bulk CdF2 (Fm-3m), etch reaction CdF2(s) + C2H6(g) → CdF(C2H5)(g) + HF(g) | ωB97M-V//r2SCAN+rVV10 (remark: only r2SCAN+rVV10 has a lab check's verdict) | overall reaction energy per removed atom: 3.74 eV
amorphous-state HfOF2, reaction Hf* + 4 F* + 2 Ga(NMe2)3(g) → Hf vacancy + HfF2(NMe2)2(g) + 2 GaF(NMe2)2(g) at a top Hf atom (originally bonded to 6 F), 1.39 nm^2 surface supercell | r2SCAN+rVV10 (remark: this method missed its lab check on which materials etch; one site of one small amorphous model) | overall reaction energy per removed atom: 3.74 eV
solid YF3 (Pnma), etch reaction YF3(s) + 2 HCOOH(g) → YF(HCOO)2(g) + 2 HF(g) | r2SCAN+rVV10 | overall reaction energy per removed atom: 4.21 eV
β-ZrF4(100) carrying one extra ZrF4 formula unit, reaction Zr* + 4 F* + CH3CN(g) → ZrF4(CH3CN)(g) at the added Zr atom (originally bonded to 6 F), 1.54 nm^2 surface supercell | HSE06-D3(BJ)//r2SCAN+rVV10 (remark: not checked against measurements) | overall reaction energy per removed atom: 0.88 eV
solid AgCl (Fm-3m), etch reaction AgCl(s) + HCOOH(g) → Ag(HCOO)(g) + HCl(g) | r2SCAN+rVV10 | overall reaction energy per removed atom: 3.06 eV
bulk ScF3 (Pm-3m), etch reaction ScF3(s) + H2O(g) → ScF2(OH)(g) + HF(g) | r2SCAN+rVV10 | overall reaction energy per removed atom: 4.36 eV
solid SnF4 (I4/mmm), etch reaction SnF4(s) + 2 HI(g) → SnF2I2(g) + 2 HF(g) | RPBE//r2SCAN+rVV10 (remark: only r2SCAN+rVV10 has a lab check's verdict) | overall reaction energy per removed atom: -1.06 eV
solid LiF (Fm-3m), etch reaction LiF(s) + Hdmae(g) → Li(dmae)(g) + HF(g) (dmae = 2-dimethylaminoethoxide) | HSE06-D3(BJ)//r2SCAN+rVV10 (remark: only r2SCAN+rVV10 has a lab check's verdict) | overall reaction energy per removed atom: 3.43 eV